First-principles data

Within DFT-r2SCAN, a free-standing 1.16 nm thick (100) film of Ir (space group Fm-3m) (6 atomic layers, with 6.7 Cl atoms/nm² adsorbed in an ordered layer on the top face, 300 K, current along [001]) (remark: not checked against measurements) is found to have a ballistic conductance per unit width of 18.8 G₀/nm, a ballistic conductance per unit area of 1.26 ×10¹⁵ S/m², a ballistic G/A as a fraction of the bulk value of 0.623, an electrical conductivity normalized to the bulk value for the same constant relaxation time of 0.401 and a ballistic conductance normalised by that of the bare film for the same transport direction of 0.727.
An unsupported (100) film with a thickness of 0.61 nm, made of cubic Al₃Sc (space group #221) (3-atomic-layer slab, Al termination on both surfaces, ordered Cl overlayer adsorbed on the upper one at a coverage of 6 atoms/nm², 300 K, current ∥ [010]) was studied in DFT-r2SCAN (remark: not checked against measurements), where its ballistic conductance per unit width for a Fermi level shift of -0.2 eV equals 4.77 G₀/nm, its ballistic conductance per unit width for a Fermi level shift of -0.1 eV equals 4.78 G₀/nm, its ballistic conductance per unit width for a Fermi level shift of +0.1 eV equals 4.99 G₀/nm and its ballistic conductance per unit width for a Fermi level shift of +0.2 eV equals 4.68 G₀/nm.
An unsupported (110) film with a thickness of 3.04 nm, made of cubic NiAl (space group #221) (15 atomic layers thick, top surface covered by an ordered fluorine overlayer at 8.6 atoms nm⁻², T = 300 K, current ∥ [001]) was studied in RPBE on rescaled r2SCAN geometries (remark: not checked against measurements), where its ballistic conductance per unit width equals 32.6 G₀/nm, its ballistic conductance per unit area equals 0.817 ×10¹⁵ S/m², its ballistic G/A as a fraction of the bulk value equals 0.846, its electrical conductivity normalized to the bulk value for the same constant relaxation time equals 0.678 and its ballistic conductance normalised by that of the bare film for the same transport direction equals 0.882.
Within PBEsol on rescaled r2SCAN geometries, a free-standing 0.78 nm thick (001) film of MoSi2 (space group I4/mmm) (6 atomic layers, both faces Si-terminated and cut 1.29 Å above the next Mo layer, with 9.7 H atoms/nm² adsorbed in an ordered layer on the top face, 300 K, current along [110]) (remark: not checked against measurements) is found to have a ballistic conductance per unit width for a Fermi level shift of -0.2 eV of 4.72 G₀/nm, a ballistic conductance per unit width for a Fermi level shift of -0.1 eV of 5.30 G₀/nm, a ballistic conductance per unit width for a Fermi level shift of +0.1 eV of 7.09 G₀/nm and a ballistic conductance per unit width for a Fermi level shift of +0.2 eV of 5.80 G₀/nm.
Within DFT-r2SCAN, an unsupported (111) film with a thickness of 1.12 nm, made of cubic CoSi₂ (space group #225) (11 atomic layers, symmetric Si termination, as-cut d12 = 1.53 Å to the subsurface Si layer, T = 300 K, I ∥ [101̄]) (remark: not checked against measurements) is found to have a ballistic conductance per unit width for a Fermi level shift of -0.2 eV of 11.2 G₀/nm, a ballistic conductance per unit width for a Fermi level shift of -0.1 eV of 10.1 G₀/nm, a ballistic conductance per unit width for a Fermi level shift of +0.1 eV of 10.2 G₀/nm and a ballistic conductance per unit width for a Fermi level shift of +0.2 eV of 10.0 G₀/nm.
An unsupported (111) film with a thickness of 2.2 nm, made of cubic Rh (space group #225) (10-atomic-layer film with current flowing along [101̄] at 300 K) was studied in DFT-r2SCAN (remark: not checked against measurements; magnetic here, unlike the bulk, perhaps spuriously; functionals differ widely on its moments), where its ballistic conductance per unit width equals 52.4 G₀/nm, its ballistic conductance per unit area equals 1.85 ×10¹⁵ S/m², its ballistic G/A as a fraction of the bulk value equals 0.798, its electrical conductivity normalized to the bulk value for the same constant relaxation time equals 0.630 and its percentage of ballistic conductance from the spin channel that dominates transport equals 50 %.
An unsupported (0001) film with a thickness of 1.75 nm, made of hexagonal MoP (space group #187) (11-atomic-layer slab, Mo termination on both surfaces, ordered F overlayer adsorbed on the upper one at a coverage of 5.5 atoms/nm², 300 K, current ∥ [112̄0]) was studied in DFT-r2SCAN (remark: not checked against measurements), where its ballistic conductance per unit width equals 12.1 G₀/nm, its ballistic conductance per unit area equals 0.534 ×10¹⁵ S/m², its ballistic G/A as a fraction of the bulk value equals 0.891, its electrical conductivity normalized to the bulk value for the same constant relaxation time equals 0.511 and its ballistic conductance normalised by that of the bare film for the same transport direction equals 0.966.
An unsupported (111) film with a thickness of 0.18 nm, made of cubic Mo (space group #229) (2-atomic-layer film with current flowing along [101̄] at 300 K) was studied in PBEsol on rescaled r2SCAN geometries (remark: not checked against measurements), where its ballistic conductance per unit width for a Fermi level shift of -0.2 eV equals 0.0001 G₀/nm, its ballistic conductance per unit width for a Fermi level shift of -0.1 eV equals 0.000 G₀/nm, its ballistic conductance per unit width for a Fermi level shift of +0.1 eV equals 0.000 G₀/nm and its ballistic conductance per unit width for a Fermi level shift of +0.2 eV equals 0.0001 G₀/nm.
A free-standing 0.18 nm thick (100) film of Cu (space group Fm-3m) (1 atomic layer, 300 K, current along [011]) was studied in PBEsol on rescaled r2SCAN geometries (remark: not checked against measurements), where its ballistic conductance per unit width equals 3.23 G₀/nm, its ballistic conductance per unit area equals 1.40 ×10¹⁵ S/m², its ballistic G/A as a fraction of the bulk value equals 1.19 and its electrical conductivity normalized to the bulk value for the same constant relaxation time equals 1.32.
Within DFT-r2SCAN, an unsupported (110) film with a thickness of 2.95 nm, made of cubic RuAl (space group #221) (14 atomic layers thick, top surface covered by an ordered fluorine overlayer at 7.9 atoms nm⁻², T = 300 K, current ∥ [11̄0]) (remark: not checked against measurements; magnetic here, unlike the bulk, perhaps spuriously; functionals differ widely on its moments) is found to have a ballistic conductance per unit width of 32.3 G₀/nm, a ballistic conductance per unit area of 0.848 ×10¹⁵ S/m², a ballistic G/A as a fraction of the bulk value of 0.623, an electrical conductivity normalized to the bulk value for the same constant relaxation time of 0.490, a majority-spin fraction of the ballistic conductance of 48 % and a ballistic conductance normalised by that of the bare film for the same transport direction of 0.919.
An unsupported (111) film with a thickness of 0.23 nm, made of cubic Pt (space group #225) (conduction along [101̄] at 300 K, thickness of 1 atomic plane) was studied in DFT-PBEsol (remark: not checked against measurements), where its ballistic conductance per unit width for a Fermi level shift of -0.2 eV equals 10.3 G₀/nm, its ballistic conductance per unit width for a Fermi level shift of -0.1 eV equals 8.61 G₀/nm, its ballistic conductance per unit width for a Fermi level shift of +0.1 eV equals 7.20 G₀/nm and its ballistic conductance per unit width for a Fermi level shift of +0.2 eV equals 6.48 G₀/nm.
An unsupported (010) film with a thickness of 1.84 nm, made of orthorhombic NiSi (space group #62) (11-atomic-layer film with current flowing along [100] at 300 K) was studied in RPBE on rescaled r2SCAN geometries (remark: not checked against measurements), where its ballistic conductance per unit width equals 14.2 G₀/nm, its ballistic conductance per unit area equals 0.591 ×10¹⁵ S/m², its ballistic G/A as a fraction of the bulk value equals 0.927 and its electrical conductivity normalized to the bulk value for the same constant relaxation time equals 0.680.
An unsupported (0001) film with a thickness of 0.99 nm, made of hexagonal Co (space group #194) (5-atomic-layer film with current flowing along [112̄0] at 300 K) was studied in DFT-PBEsol (remark: not checked against measurements; a lower magnetic state may have been missed), where its ballistic conductance per unit width equals 16.4 G₀/nm, its ballistic conductance per unit area equals 1.28 ×10¹⁵ S/m², its ballistic G/A as a fraction of the bulk value equals 1.15, its electrical conductivity normalized to the bulk value for the same constant relaxation time equals 1.19 and its majority-spin fraction of the ballistic conductance equals 41 %.
Within RPBE on rescaled r2SCAN geometries, an unsupported (110) film with a thickness of 1.47 nm, made of cubic RhAl (space group #221) (7-atomic-layer film with current flowing along [11̄0] at 300 K) (remark: not checked against measurements) is found to have a ballistic conductance per unit width for a Fermi level shift of -0.2 eV of 7.04 G₀/nm, a ballistic conductance per unit width for a Fermi level shift of -0.1 eV of 6.89 G₀/nm, a ballistic conductance per unit width for a Fermi level shift of +0.1 eV of 7.21 G₀/nm and a ballistic conductance per unit width for a Fermi level shift of +0.2 eV of 8.71 G₀/nm.
Within DFT-r2SCAN, an unsupported (100) film with a thickness of 0.45 nm, made of cubic NiSi₂ (space group #225) (3-atomic-layer slab, Si termination on both surfaces, 300 K, current ∥ [011]) (remark: not checked against measurements) is found to have a ballistic conductance per unit width of 8.75 G₀/nm, a ballistic conductance per unit area of 1.51 ×10¹⁵ S/m², a ballistic G/A as a fraction of the bulk value of 2.74 and an electrical conductivity normalized to the bulk value for the same constant relaxation time of 3.91.
An unsupported (110) film with a thickness of 1.98 nm, made of tetragonal CuAl₂ (space group #140) ([11̄1̄] transport at 300 K, 19 atomic layers, two Al-terminated surfaces with an as-cut outer Al–Cu interlayer distance of 0.77 Å) was studied in RPBE on rescaled r2SCAN geometries (remark: not checked against measurements), where its ballistic conductance per unit width equals 23.3 G₀/nm, its ballistic conductance per unit area equals 0.896 ×10¹⁵ S/m², its ballistic G/A as a fraction of the bulk value equals 0.922 and its electrical conductivity normalized to the bulk value for the same constant relaxation time equals 0.775.